First-principles data

compound & symmetry & system & theory & mean nearest-neighbor separation [Å] & minimum first-shell distance around Te [Å] & longest center-to-vertex distance in the Te coordination polyhedron [Å] \\
\hline
WMo$_3$SeTe$_7$ & Pm & (001) plane strained biaxially by +2.4%, remaining dimensions unchanged & r²SCAN+D3(BJ) & 2.722 & 2.702 & 2.857 \\